Formula; Symmetry; Method; Remark; Result
fluorite-type vanadium dihydride; -; DFT (PBEsol); -; "highest zone-centre line's slope with pressure 7.61 cm⁻¹ per GPa; highest zone-centre line's Grüneisen parameter 1.05; highest Raman-active line's slope with pressure 7.61 cm⁻¹ per GPa; least Grüneisen parameter of a zone-centre line above 50 cm⁻¹ 1.05; bulk modulus under hydrostatic pressure 190 GPa; highest vibration at Γ, without the longitudinal shift 1384 cm⁻¹"
antifluorite lithia; -; DFT (r2SCAN); -; "density-of-states mass of the electrons 1.12 mₑ; electron mass in the lightest direction 0.52 mₑ; electron mass in the heaviest direction 0.52 mₑ; electrons' distance to the next band at their edge 5.00 eV; density-of-states mass of the holes 7.14 mₑ; hole mass in the lightest direction 2.18 mₑ"
K3AsO3; P213; DFT (r2SCAN); -; volume 19 Å³ per atom
sodium lithium sulfate (NaLiSO4); P212121; DFT (r2SCAN); -; static dielectric constant 6
lorenzenite (Na2Ti2Si2O9); -; hybrid DFT (HSE06); without LO-TO splitting; highest zone-center phonon 1140 cm⁻¹
MgZrNi2Bi2; I-42d; r2SCAN+rVV10; -; "hole mass in the heaviest direction 0.45 mₑ; holes' distance to the next band at their edge 0.22 eV; electrons' least distance to the next band, among the states near their edge 0.00 eV; holes' least distance to the next band, among the states near their edge 0.15 eV; mean mass of the heavier carrier 0.75 mₑ; contrast between the electrons' and the holes' directions 12.7"
Ruddlesden–Popper Cs2SnI2Cl2; -; r2SCAN+rVV10; -; quadrupole splitting of ¹¹⁹Sn 0.49 mm/s
CsAlGeS4; I222; DFT (PBEsol); -; formation energy -0.9 eV per atom
LiLaO(OH)2; P21/m; hybrid DFT (HSE06); -; static dielectric constant 7
RbTaAs2; I-42d; DFT (r2SCAN); -; "density 4.85 g/cm³; energy above competing phases 261 meV/atom; cohesive energy 3.95 eV/atom"
rubidium hexaiodopalladate(IV) (Rb2PdI6); I4/mmm; hybrid DFT (HSE06); -; computed least direct gap 1.18 eV
potassium calcium triiodide (KCaI3); R-3c; r2SCAN+rVV10; -; volume 42 Å³ per atom